Formula	Symmetry	Method	Result
MnTi(BO3)2	R-3	r2SCAN+U	square root of the per-axis mean-square displacement (MSD) of Mn at 0 K 0.044 Å; square root of the per-axis mean-square displacement (MSD) of Ti at 0 K 0.038 Å; square root of the per-axis mean-square displacement (MSD) of B at 0 K 0.051 Å; square root of the per-axis mean-square displacement (MSD) of O at 0 K 0.054 Å
ZnHgO2	R-3m	r2SCAN	vibrational frequency with the highest IR intensity 582 1/cm; integrated IR intensity (strongest peak) 1093 km/mol; sum of IR intensities 1962 km/mol; maximum polar-mode LO frequency ωLO 695 1/cm